DFT results

Calculations on the aqueous cleavage of the Si-O bond of Si(OH)3-OC(O)CH3 (a cluster model of deposited SiO2) by water (helped by H3PO4) (3 further explicit waters, etchant at 1 mol/L, associative path) with LC-ωPBE-D3(BJ)/SMD//B3LYP-D4 (remark: this method missed its lab check; the change with temperature is unreliable) yield a log₁₀(k_TST/s⁻¹) per bond (80 °C, [etchant] = 1 M) of 4.0 and a log₁₀(k_TST/s⁻¹) per bond (160 °C, [etchant] = 1 M) of 3.5.